Simulation summary

Crystal	Symmetry	Case	Method	Remark	Formation energy from the elements [eV/atom]
chromium(III) telluride (Cr₂Te₃)	R-3	-	DFT-PBEsol	doubtful: it includes the strain energy of another functional's geometry	-0.13
SnTiS₂Se₂	P3m1	-	optB88-vdW	doubtful: it includes the strain energy of another functional's geometry	-0.81
TiZrSnS₆	-	two-dimensional structure	DFT-PBE	-	-1.03
AgTe	F-43m	-	PET-OMat-S (machine-learned potential)	-	0.04
Ta₂YLaS₈	Cm	-	DFT-PBE	-	-1.30
SnGe₆Si	P3m1	-	DFT (r2SCAN)	-	0.05
MgHgF3	Pm-3m	-	WC	-	-2.53
AlTaS4	Cmmm	-	DFT-PBEsol	-	-0.93
Ge₃Si	P2/m	-	PET-OMat-S (machine-learned potential)	-	0.02
CrVS4	Cmmm	-	PET-OMat-S (machine-learned potential)	-	-0.59
Fe₂BiLaO₆	R32	-	DFT-PBE	doubtful: it includes the strain energy of another functional's geometry	-1.90
Zn₅MgO₆	P3m1	-	DFT-PBE	doubtful: it includes the strain energy of another functional's geometry	-1.58
titanium orthosilicate (TiSiO₄)	P2	-	PW91	doubtful: it includes the strain energy of another functional's geometry	-2.89
WGeSiO6	P2	-	DFT-PBE	-	-2.00
PtCo₂Fe₃	P4/mmm	-	optB88-vdW	doubtful: it includes the strain energy of another functional's geometry	-0.06
Co6ZrPtGe5	P-6m2	-	rev-vdW-DF2	doubtful: it includes the strain energy of another functional's geometry	-0.26
Sn₂Ge₃Si₃	Cm	-	DFT (LDA)	doubtful: it includes the strain energy of another functional's geometry	0.09
AlGa₂Sb₃	I-4m2	-	DFT-PBEsol	-	-0.12
ZnGeSi₂P₄	I-4	-	DFT-PBE	-	-0.08
Ti₃Hf₂N₅	I4/mmm	-	rSCAN	-	-1.97
KAgI2	P-3m1	-	DFT (r2SCAN)	-	-1.06
Zn2SSe	I-42m	-	MACE-MPA-0+D3(BJ) (machine-learned potential)	-	-0.77
WTiO4	Pmmm	-	SCAN	doubtful: it includes the strain energy of another functional's geometry	-2.62
Cr₂Ca₂SrO₇	Cmcm	-	PBE+U	-	-2.73